Computed values

crystal; space group; functional; remark; result
GeSn₂SiO₈; Imm2, no. 44; MACE-MPA-0 (machine-learned potential); -; "G_VRH 94.01 GPa; Hill-averaged Young's modulus 242.3 GPa; ω_max(Γ) of the simulation cell 802.3 cm⁻¹; VRH Poisson's ratio 0.289; speed of sound (longitudinal, polycrystalline) 7.254 km s⁻¹; speed of sound (shear waves, polycrystal) 3.955 km s⁻¹"
MgCd₃O₄; Pm3̄m, no. 221; DFT-PBE; doubtful; "G_VRH 51.43 GPa; Hill-averaged Young's modulus 136.2 GPa; VRH Poisson's ratio 0.324; speed of sound (longitudinal, polycrystalline) 5.376 km s⁻¹; speed of sound (shear waves, polycrystal) 2.742 km s⁻¹; θ_D from the mean sound velocity 389.9 K"
CaZrCo₄Si₄; C2/m, no. 12; MACE-MPA-0 (machine-learned potential); -; "G_VRH 80.70 GPa; Hill-averaged Young's modulus 205.7 GPa"
Al₆As₅P; Cm, no. 8; GFN1-xTB (tight binding); -; "G_VRH 29.60 GPa; Hill-averaged Young's modulus 77.58 GPa; ω_max(Γ) of the simulation cell 403.2 cm⁻¹; VRH Poisson's ratio 0.310; empirical Vickers hardness estimate 4.470 GPa; speed of sound (longitudinal, polycrystalline) 5.438 km s⁻¹"